Formula & Space group & Theory & Resistivity temperature coefficient α at room temperature [% per K] & Resistivity ρ at T = 77 K [μΩ cm] & 8 nm wire resistivity at room temperature along the best of three axes [μΩ cm] & Electronic mean free path λ at room temperature weighted by contribution to the current [nm] & Drude relaxation time at room temperature [fs] & Electronic heat conductivity λe at room temperature by the Wiedemann–Franz–Lorenz law [W/m-K] \\
\hline
Cu3Si & Imm2 & r²SCAN & 0.38 & 0.86 & 13 & 16 & 14 & 110 \\
Mo5Nb & Cmmm & r²SCAN & 0.38 & 0.59 & 14 & 15 & 15 & 130 \\
Al4Pt3IrLa2 & P-4m2 & PBEsol+SOC & 0.35 & 10 & 55 & 3.4 & 7.6 & 14 \\
gamma-CuTi-type AgZr & - & r²SCAN & 0.36 & 2.7 & 30 & 8.7 & 15 & 46 \\
Ta3ZrC4 & Pm-3m & PBEsol+SOC & 0.41 & 2.4 & 23 & 5.3 & 5.8 & 43 \\
Cu2MgLa2 & P4/mbm & r²SCAN & 0.34 & 17 & 90 & 2.4 & 5.4 & 9.2 \\
CaCu5-type Cu5Sr & - & r²SCAN & 0.35 & 1.8 & 13 & 12 & 14 & 71 \\
Ag2Sc & I4/mmm & r²SCAN & 0.36 & 1.6 & 23 & 19 & 27 & 79 \\
Hf3B4 & Immm & PBEsol+SOC & 0.44 & 1.8 & 17 & 10 & 16 & 44 \\
fcc Ir & Fm-3m & r²SCAN & 0.36 & 0.69 & 10 & 8.6 & 8.9 & 160 \\
PrRh3B2 & P6/mmm & r²SCAN & 0.37 & 6.3 & 20 & 3.7 & 5.4 & 20 \\
Chevrel-phase Mo3S4 & - & r²SCAN & 0.36 & 83 & 550 & 0.90 & 3.5 & 1.4 \\
ZrSiTe & P4/nmm & PBEsol+SOC & 0.39 & 3.6 & 100 & 28 & 51 & 24 \\
Sn3Pt2IrY3 & P-62m & r²SCAN & 0.35 & 3.7 & 20 & 10 & 18 & 36 \\
La2YO3 & P-3m1 & r²SCAN & 0.37 & 7.5 & 63 & 2.8 & 4.5 & 15 \\
NdSb2 & Cmce & r²SCAN & 0.34 & 8.1 & 28 & 8.5 & 8.3 & 19 \\
δ-SnAu & P6_3/mmc & r²SCAN & 0.34 & 2.7 & 25 & 9.7 & 7.4 & 61 \\
Mo2CoB2 & Immm & r²SCAN & 0.43 & 1.6 & 25 & 5.5 & 13 & 36 \\
PdRhGe2 & Pmc2_1 & r²SCAN & 0.35 & 8.4 & 38 & 5.5 & 8.2 & 16 \\
AlNb4C3 MAX phase & - & r²SCAN & 0.43 & 4.0 & 53 & 5.6 & 12 & 17 \\
Hf3C2N & Immm & PBEsol+SOC & 0.48 & 1.0 & 17 & 13 & 14 & 66 \\
Tb4PtGa12 & Im-3m & r²SCAN & 0.35 & 4.9 & 60 & 11 & 14 & 27 \\
YPd2Si2 & I4/mmm & r²SCAN & 0.37 & 2.3 & 16 & 8.6 & 11 & 52 \\
Ta3TiC4 & Pm-3m & r²SCAN & 0.42 & 2.0 & 21 & 5.2 & 5.8 & 46 \\